Calculated properties

Calculations on Cl6 O1 Sr4 in P6_3mc with r²SCAN+rVV10 and r²SCAN yield an elastic constant (C11) of 69.1 GPa, an elastic constant (C12) of 34.2 GPa, an elastic constant (C13) of 27.6 GPa, an elastic constant (C33) of 60.5 GPa and an elastic constant (C44) of 15.5 GPa.
Calculations on LaYCu2O2S2 in P4mm with r²SCAN yield an elastic constant (C11) of 192 GPa, an elastic constant (C12) of 50.5 GPa, an elastic constant (C13) of 63.4 GPa, an elastic constant (C33) of 122 GPa, an elastic constant (C44) of 21.6 GPa and an elastic constant (C66) of 48.5 GPa.
With r²SCAN, we obtain for Mg2CdS3 in Fdd2 an elastic constant (C11) of 93.0 GPa, an elastic constant (C12) of 33.9 GPa, an elastic constant (C13) of 52.8 GPa, an elastic constant (C22) of 93.1 GPa, an elastic constant (C23) of 52.7 GPa and an elastic constant (C33) of 74.4 GPa.
With r²SCAN, we obtain for B4C in Cm an elastic constant (C44) of 216 GPa, an elastic constant (C55) of 205 GPa, an elastic constant (C66) of 197 GPa, an elastic constant (C15) of -34.7 GPa, an elastic constant (C25) of 50.1 GPa and an elastic constant (C35) of 36.7 GPa.